We ran DFT (PBE) on SnAsGe₂ [Pmm2] and found that its DOS within ~0.2 eV of E_F is 0.392 states/eV per atom and its mean Fermi velocity ⟨v_F⟩ is 9.604 10⁵ m/s. When FePtNi₆ [Pmm2] is calculated with DFT (PBEsol), the DOS within ~0.2 eV of E_F is 1.250 states/eV per atom, the near-E_F spin polarization is -69.30 % and the largest local spin magnetic moment μ_spin is 2.861 μB. We ran r²SCAN+rVV10 on T′-La₂PdO₄ (remark: doubtful) and found that its DOS within ~0.2 eV of E_F is 0.265 states/eV per atom. We ran DFT (PBEsol) on TiIrCo₂Si₄ [Pm] (P = 4 GPa) and found that its DOS within ~0.2 eV of E_F is 0.692 states/eV per atom. When a two-dimensional structure of ordered VS₀.₂₅Se₀.₂₅Te₁.₅ is calculated with DFT (LDA), the DOS within ~0.2 eV of E_F is 0.860 states/eV per atom, the near-E_F spin polarization is -6.31 % and the largest local spin magnetic moment μ_spin is 0.401 μB. We ran DFT (PBE) on a sheet of HfSTe (-1.2% biaxial strain in its plane) and found that its DOS within ~0.2 eV of E_F is 0.279 states/eV per atom, its energy relative to the unstrained structure is 3.329 meV/atom and its mean normal membrane stress (tension positive) is -0.918 N/m. We ran PBE+D4 on body-centered cubic K and found that its DOS within ~0.2 eV of E_F is 0.725 states/eV per atom, its mean Fermi velocity ⟨v_F⟩ is 8.466 10⁵ m/s, its Voigt–Reuss–Hill shear modulus is 1.44 GPa, its polycrystalline Young's modulus (Hill) is 4.02 GPa, its elastic stiffness c11 is 7.20 GPa and its elastic stiffness c12 is 6.34 GPa. As measured, K (Im-3m) has a shear modulus of 1.3 GPa (bcc), a Young's modulus of 3.4 GPa, a C11 of 3.7 GPa (cubic, single crystal, 295 K) and a C12 of 3.14 GPa (cubic, single crystal, 295 K). We ran DFT (PBEsol) on ordered Hf₀.₅Ti₀.₅Si₂ [F222] (P = 7.5 GPa) and found that its DOS within ~0.2 eV of E_F is 0.339 states/eV per atom. When Zr₂TiPdSi₄ [Pm] is calculated with DFT (PBEsol), the DOS within ~0.2 eV of E_F is 0.616 states/eV per atom. We ran rSCAN on YHg [R-3m] and found that its DOS within ~0.2 eV of E_F is 0.745 states/eV per atom and its mean Fermi velocity ⟨v_F⟩ is 5.913 10⁵ m/s. We ran DFT (PBE) on ScTaB₄ [Pmmm] (-1.5% (001) biaxial strain, out-of-plane dimension fixed) and found that its DOS within ~0.2 eV of E_F is 0.112 states/eV per atom, its energy relative to the unstrained structure is 9.115 meV/atom and its average in-plane stress (σ_xx + σ_yy)/2 (tensile > 0) is -10.48 GPa. We ran DFT (PBEsol) on hcp Ru [P63/mmc] (+0.5% biaxial strain in the (0001) plane) and found that its DOS within ~0.2 eV of E_F is 0.773 states/eV per atom, its mean Fermi velocity ⟨v_F⟩ is 6.939 10⁵ m/s, its energy relative to the unstrained structure is 1.164 meV/atom and its average in-plane stress (σ_xx + σ_yy)/2 (tensile > 0) is 3.424 GPa.